DFT results

Q: What does GGA-PBEsol give for ordered Ge0.5Sn0.5Si2N4 (Pm) (remark: doubtful)?
A: The hole effective mass (harmonic mean over directions) is 1.586 m_0.

Q: What does DFT-LDA give for a 2D form of ordered Sn0.5Ge0.5S0.25Se0.75 (Pm) (1 layer)?
A: The hole effective mass (harmonic mean over directions) is 0.259 m_0.